Computed values

Task: estimate the rev-vdW-DF2//r2SCAN+rVV10 result for the reaction O-SiCl3* + H2O + pyridine → O-SiCl2(OH)* + pyridine·HCl (co-reactant's ligand exchange; following O-H* + SiCl4 → O-SiCl3* + HCl; the grafted Si is bonded to one O of the surface) on α-cristobalite SiO2(101) with 4.9 single silanols per nm² (1.63 nm² cell) (remark: r2SCAN+rVV10 missed its lab check on barriers; a higher saddle may lie on the way; the saddle covers only a later part of the step; the saddle covers only part of the step).
Answer: activation barrier for the reverse reaction, starting from the adsorbed products 0.65 eV

Task: estimate the r2SCAN+rVV10 result for Si dangling bond back-bonded to one Ge, one O and one Si near the interface of HfO2/SiO2 on Si0.75Ge0.25(001) pseudomorphically strained to Si (0.6 Å into the Si0.75Ge0.25 from interface 1, the upper (001) face of Si0.75Ge0.25 against SiO2, total charge 0, reaction: Si-H + H2S → Si-SH + H2) (remark: one path at one site in one model; an end point may not be fully relaxed; the products have a lower arrangement; not checked against measurements).
Answer: energy of the transition state relative to the final state 2.23 eV

Q: What does RPBE//r2SCAN+rVV10 give for the reaction SiCl4 → SiCl3* + Cl* (dissociative adsorption) on pristine Ta(110) surface (1.23 nm² surface cell) (remark: r2SCAN+rVV10 missed its lab check on barriers; other bonds change too)?
A: The ΔE‡_rev is 5.59 eV.

Task: estimate the HSE06-D3(BJ)//r2SCAN+rVV10 with a ωB97M-V cluster correction result for the etch step (*Ge)Ge(OH)3 + HF(g) → *GeH + GeF(OH)3(g) (HF breaking the last Ge-Ge back bond; once the site has reacted with 2 H2O) on dimerized Ge(100)-(2×1) with one terminal Ge-H bond per dimer atom (1.28 nm² surface cell) (remark: r2SCAN+rVV10 missed its lab check on barriers; may include the relief of strain in an etched pit).
Answer: Ea,rev (from adsorbed products) 2.09 eV

Task: estimate the HSE06-D3(BJ)//r2SCAN+rVV10 result for the reaction SiH2(NHtBu)2 → SiH2(NHtBu)* + NHtBu* (dissociative adsorption) on bare α-Al2O3(0001) (1.37 nm² supercell) (remark: r2SCAN+rVV10 missed its lab check on barriers; other bonds change too).
Answer: barrier ΔE‡ to the back reaction 1.00 eV

Q: What does RPBE//r2SCAN+rVV10 give for the reaction O-InEt2* + H2O → O-InEt(OH)* + C2H6 (co-reactant's ligand exchange; following O-H* + InEt3 → O-InEt2* + C2H6; the grafted In is bonded to one O and one OH of the surface) on wurtzite ZnO(0001) with a bridging hydroxyl coverage of 5.6 OH/nm² (1.08 nm² surface cell) (remark: r2SCAN+rVV10 missed its lab check on barriers; a higher saddle may lie on the way; the barrier may be largely the molecule's release from another site; the polar slab has an unscreened field; the saddle covers only a later part of the step; the saddle covers only part of the step)?
A: The Ea,rev (from adsorbed products) is 1.81 eV.

Q: What does HISS give for V_O near the a-HfO2/a-SiO2 interface, model 2 (1.2 Å into the amorphous SiO2 from interface 1, total charge 0, reaction: Si-Si + H2 → Si-H + H-Si) (remark: one path at one site in one model; an end point may not be fully relaxed; may include a change elsewhere in the stack; the path dips below its end; the products have a lower arrangement; not checked against measurements)?
A: The energy of the transition state relative to the final state is 2.21 eV and the reaction energy is 0.41 eV.

Q: What does RPBE//r2SCAN+rVV10 give for the etch step (*N)2(*NH)SiCl + HCl(g) → (*N)(*NH)SiCl2 + *NH (HCl breaking the Si-N back bond (to *N)) on Cl/NH-terminated β-Si3N4(0001) (6.0 Cl/nm², 6.0 NH/nm²) (1.50 nm² surface cell) (remark: r2SCAN+rVV10 missed its lab check on barriers; a higher saddle may lie on the way; the product is barely a minimum; the saddle covers only a later part of the step; the saddle covers only part of the step; the saddle may be that of another motion)?
A: The backward activation energy Ea,b is 0.01 eV.